LaFeO3 (Imma) by LDA (remark: doubtful: it includes the strain energy of another functional's geometry) -> energy per atom referenced to the P4/mbm structure 6.230 meV atom⁻¹
WSe3 (P-421m) by SevenNet-0 (machine-learned potential) (remark: doubtful: it includes the strain energy of another functional's geometry) -> energy per atom referenced to the P4/mbm structure 273.8 meV atom⁻¹